Calculated properties

PBEsol at r2SCAN's lattice run on GaAs (gallium arsenide), defect pair of a Cu substitutional on Ga and the Li interstitial, charge state -1, C_3v symmetry finished: bond length Li-Cu (at the defect, 64-site cell, one k-point) = 2.395 Å